Simulation summary

Task: estimate the r2SCAN on HSE06 geometries result for the Be–N complex (Be_{C}–N_{C}) in diamond (carbon) (charge q = +1, electron spin 1, symmetry ≈ C_3v).
Answer: net unpaired spin on all beryllium atoms combined 0.18 electrons, net unpaired spin on all carbon atoms combined 1.81 electrons and net unpaired spin on all nitrogen atoms combined 0.01 electrons